crystal & case & functional & remark & result \\
\hline
gas-phase reaction LaCl3(NH3) → LaCl3 + NH3 & - & a collision-limit estimate on ωB97M(2)//PBE0-D3(BJ) & not checked against measurements & common logarithm of an upper bound on the high-pressure-limit rate constant in s⁻¹ at 200 °C 4.1; common logarithm of an upper bound on the high-pressure-limit rate constant in s⁻¹ at 300 °C 6.4; common logarithm of an upper bound on the high-pressure-limit rate constant in s⁻¹ at 400 °C 8.0 \\
appearance of I⁺ from gaseous CF₃I under electron impact (co-products: CF₃ + 2 e⁻) & - & B2GP-PLYP-D3(BJ)//ωB97X-D3(BJ) & this method's mean absolute error is over its lab check's limit & thermodynamic threshold energy at 0 K 12.43 eV \\
α-AlF₃(01-12) with one extra AlF₃ formula unit & reaction Al(SCH3)2* + F* → AlF(SCH3)2(g) at the added Al atom (originally bonded to 5 F), cell area 1.92 nm² & r²SCAN+rVV10 & not checked against measurements & desorption energy of the volatile etch product 3.85 eV \\
the coincidence interface of Ru(0001) with two sheets of graphene & matched at 13:16 surface cells, rotated by 13.9°, graphene strained by -1% and -1% & rev-vdW-DF2 & the same calculation in r2SCAN missed its lab check; an idealized interface; a lower structure may exist & work of adhesion (W_adh) 0.57 J/m2 \\
calcium and vanadium co-doped zinc blende AlN, 8.33 at.% Ca and 4.17 at.% V on the cation sublattice & 0 GPa, Al₄₂Ca₄V₂N₄₈ quasirandom supercell, single configuration & r²SCAN+rVV10 & not checked against measurements & relative energy (wurtzite phase = 0) 104.5 meV per formula unit \\
InGaZnO₄ in the amorphous phase & In atom (bonded to 6 O; 2.54 Å from the defect) at interstitial H (charge -1; as a hydroxyl; nearest metals Zn at 2.1 Å, Ga at 2.4 Å, In at 2.5 Å, Zn at 2.6 Å and Zn at 2.7 Å) & HSE06 on r²SCAN geometries & such values missed their lab check, which had only other elements; a learned potential made the glass; metals trap two of the electrons, and in HSE06 such forms are almost never as stable as charge +1; includes a lasting rearrangement of the glass & ¹¹⁵In quadrupole coupling C_Q (eQV_zz/h) -272 MHz \\
Ru_4 on ML 1T-SnS₂ & adsorbed without reacting with the surface & HSE06+D3(BJ)//r²SCAN+rVV10 & the same calculation in r2SCAN+rVV10 missed its lab check; rests on an intact structure that is metastable against reacting with the surface; the program warned about an electronic state; the flat form isn't level & energy of the heaped or upright form less the flat-lying form 2.18 eV \\
short-circuited MIM structure (insulator: wurtzite AlN(0001), electrodes: NbN(110)) & 8 cation layers, mismatch taken up by straining the rock-salt NbN, abrupt interfaces, no domain walls & LDA on r²SCAN+rVV10 geometries & the same calculation in r2SCAN+rVV10 missed its lab check; includes any change in the interface's bonding & electron barrier change ΔΦ_n upon polarization switching (away from the electrode minus toward it) 0.66 eV \\
gas-phase dissociative electron attachment e⁻ + InMeCl → InCl + CH3⁻ & - & CCSD(T)//ωB97X-D3(BJ) & not checked against measurements & thermodynamic threshold energy at 0 K 0.47 eV \\
free-standing h-BN monolayer with one hexagonal ring removed and its 6 rim atoms each terminated with one H, plus one Cr adatom & - & RPBE on r²SCAN+rVV10 geometries & not checked against measurements & cross-layer diffusion barrier starting at the landing site 1.01 eV \\
gaseous Pd(CO)⁻ & doublet, anion of: carbonylpalladium & ωB97X-D3(BJ) & - & harmonic wave number ν̃ of vibration 1 of 4 in order of increasing energy 165 1/cm; harmonic wave number ν̃ of vibration 2 of 4 in order of increasing energy 167 1/cm; harmonic wave number ν̃ of vibration 3 of 4 in order of increasing energy 490 1/cm; harmonic wave number ν̃ of vibration 4 of 4 in order of increasing energy 2032 1/cm \\
fluorinated wurtzite ZnO(0001), with 5.6 bridging F per nm², after replacing 3.7 O per nm² by 2 F each & reaction O(surface) + F2(g) → 2 F(surface) + 1/2 O2(g), 1.08 nm² cell & RPBE//r²SCAN+rVV10 & not checked against measurements; the polar slab has an unscreened field & mean energy of reaction for building up this coverage from zero -4.29 eV \\
TS1 of Si-N scission by HF(aq) (silicon nitride modeled as the cluster Si(NH₂)₂F-NHSiH₃) & 6 further explicit waters, etchant at 1 mol/L, associative path; at this point: Si-F forms & B3LYP-D4/C-PCM & - & length of the Si–N bond to the leaving group 1.689 Å; imaginary frequency magnitude 89 1/cm; forming Si–F bond distance 2.780 Å; angle between the forming bond and the leaving-group bond 83 degrees \\
gas-phase dissociative ionization e⁻ + In(hmds) → In + hmds⁺ (rearranged) + 2 e⁻ & hmds: bis(trimethylsilyl)amido & r²SCAN-D4//ωB97X-D3(BJ) & not checked against measurements & thermodynamic threshold energy at 0 K 9.13 eV \\
polar orthorhombic (Pca21) HfO2 with Ce on 6.25% of the cation sites & clamped to the polar phase's (001) plane at -3% biaxial strain, in its own lowest orientation, one quasi-random Hf30Ce2O64 cell & HSE06 on r²SCAN+rVV10 geometries & not checked against measurements & computed VBM–CBM gap (counting any defect levels) 4.13 eV \\
IrHCl₂* dissociation to IrCl₂* + H* at the (111) surface of iridium & - & harmonic transition-state theory on rev-vdW-DF2 & this method missed its lab check on barriers; a bond is so stretched that an adsorbate may be little more than its pieces & log10 of the backward rate constant in site⁻¹ s⁻¹ at 300 °C and unit coverages 10.2 \\